## amorphous Ga-Zn mixed oxide with a molar Ga-to-Zn ratio of 2:1, O atom (bonded to 3 Ga; 3.66 Å from the defect) at an O vacancy holding two H (charge +2; as one H on metal and a hydroxyl; the missing O was bonded to 2 Ga and 2 Zn; nearest metals Ga at 1.7 Å, Ga at 2.3 Å, Zn at 2.4 Å, Zn at 2.5 Å and Ga at 3.5 Å)
r2SCAN results
remark: such values missed their lab check; a learned potential made the glass
quadrupole coupling C_Q of ¹⁷O: 5.80 MHz
field-gradient asymmetry η: 0.08

## amorphous In-Ga mixed oxide with a molar In-to-Ga ratio of 1:2, O atom (neighbours Ga at 1.85 Å (which has 5 O), Ga at 1.85 Å (4 O), Ga at 1.98 Å (5 O)), pristine, quenched model 2, 1 eV broadening, energies calibrated against the measured ZnO peak
LAK with a full core hole on r2SCAN geometries results
remark: such values missed their lab check; a learned potential made the glass
onset of the O K-edge absorption (where the cross-section reaches 0.25 Mb): 532.80 eV
centroid of the O K-edge absorption (over 528 to 548 eV): 538.69 eV
peak energy of the O K-edge absorption (1st of 4 peaks): 535.0 eV
peak energy of the O K-edge absorption (2nd of 4 peaks): 536.8 eV
peak energy of the O K-edge absorption (3rd of 4 peaks): 540.5 eV
peak energy of the O K-edge absorption (4th of 4 peaks): 546.2 eV

## RhH(PF₃)₄(ads) on PF₃-precovered Rh(111) with a PF₃ areal density of 1.9 × 10^14 cm⁻², in-plane cell area 1.57 nm²
rev-vdW-DF2 results
shortest bond from adsorbate Rh to surface Rh: 2.85 Å
shortest bond from adsorbate P to surface Rh: 2.25 Å
shortest bond from adsorbate F to surface Rh: 2.37 Å
shortest bond from adsorbate H to surface Rh: 1.78 Å
longest Rh-P bond length within the adsorbate: 2.45 Å
longest F-P bond length within the adsorbate: 1.68 Å

## clean monoclinic ZrO₂(1̄11) slab, C atom (bonded to O and Co; one of 5 alike) of intact adsorbed dicobalt hexacarbonyl tert-butylacetylene, coverage = 0.75/nm2
HSE06 ΔSCF on r2SCAN+rVV10 geometries results
remark: its lab check passed, but had no case like this; at best metastable, as a reacted form is lower; less sure, as electrons probably drifted into a level that the hole pulls down
core-level C 1s binding energy (from the vacuum level of the adsorbate-free surface, calibrated to one measured line): 292.38 eV

## gaseous HfCp(OH), name: (cyclopentadienyl)(hydroxo)hafnium
binary-encounter-Bethe (BEB) theory on G0W0 levels//ωB97X-D3(BJ) results
remark: not checked against measurements; spin-contaminated
total electron-impact ionization cross section at 50 eV: 19.7 Å²
total electron-impact ionization cross section at 70 eV: 20.3 Å²
total electron-impact ionization cross section at 100 eV: 19.4 Å²
total electron-impact ionization cross section at 200 eV: 15.1 Å²
total electron-impact ionization cross section at 500 eV: 8.79 Å²
total electron-impact ionization cross section at 1000 eV: 5.31 Å²

## hydrogen transfer from CH₃N* to the Sc/Si-terminated ScSi(010) surface (c < a < b axis convention) to give CH₂N* and H*
harmonic transition-state theory on r2SCAN+rVV10//rev-vdW-DF2 results
remark: the same calculation in rev-vdW-DF2 missed its lab check on barriers
log10 of the forward rate constant in s⁻¹ (200 °C): 6.7
log10 of the forward rate constant in s⁻¹ (300 °C): 7.8
log10 of the forward rate constant in s⁻¹ (400 °C): 8.6
log10 of the backward rate constant in s⁻¹ (300 °C, per site at unit coverages): 6.0

## Si(100)-(2×1):H (one H per dimer atom), reaction Si-H* + BMe3 → Si-BMe2* + CH4 (ligand exchange on a hydrogen-ended surface), in-plane supercell area of 1.18 nm²
r2SCAN+rVV10 results
length of the new B-Si bond in the product: 2.03 Å

## third transition state in the aqueous cleavage of the Si-Si bond of SiH2F-SiH3 (a cluster model of silicon) by HF2⁻ with NH4⁺, 3 further explicit waters, etchant at 1 mol/L, its parts already together, associative path; at this point: Si-O forms and 3 H transfers
B3LYP-D4/C-PCM results
Si-Si distance (bond to the leaving group): 4.079 Å
magnitude of the imaginary frequency: 489 cm-1
Si-O distance (forming bond): 2.505 Å
angle between the forming bond and the bond to the leaving group: 102 degrees

## titanium adatom on hafnium (0001)
PBEsol results
distance to the nearest Hf atom (at its lowest site): 2.66 Å
height above the clean surface's outermost atom (at its lowest site): 2.02 Å
magnitude of its Hirshfeld spin moment (at its lowest site): 1.43 μB

## SiO₂ film on (112̄0)-oriented 4H-SiC, Si atom (bonded to 1 O at 1.83 Å and 3 C at 1.85 to 1.86 Å; 1.9 Å from the defect's centre; 2.3 Å into the 4H-SiC from the interface) at a C vacancy (charge +1; spin moment 1 μB; 2.2 Å into the 4H-SiC from the interface) in a stack
HSE06 ΔSCF results
remark: atoms' shifts narrowly missed their lab check; one small model of the interface; the mean of any spin-split line; atoms move off their sites; the frozen core made Si's shifts 12% too large in test molecules
core-level Si 2p binding-energy shift (relative to the same atom without the defect): 1.53 eV

## (0001) surface of AlN with three quarters of the outermost aluminum atoms bonded to NH₂ and the remainder to NH₃, band of the symmetric N-H stretch of weakly hydrogen-bonded NH2 bonded to Al (6 modes per cell), in-plane cell area of 1.0 nm²
r2SCAN+rVV10 results
remark: not checked against measurements; the slab has an unscreened polarization field
infrared intensity (per cell, field normal to the surface): 0.2 km/mol

## the reaction N2H4* → 2 NH2* on Mo(110) precovered with 1.8 CH2CHCHCH2 per nm², 1.12 nm² cell
rev-vdW-DF2 results
remark: this method missed its lab check on clean surfaces' barriers; the layer has a lower arrangement that the search missed
activation barrier from the adsorbed reactant: 0.27 eV
reverse activation barrier from the separately adsorbed products: 3.34 eV
energy of the transition state less that on the clean surface, both relative to the gas: 0.32 eV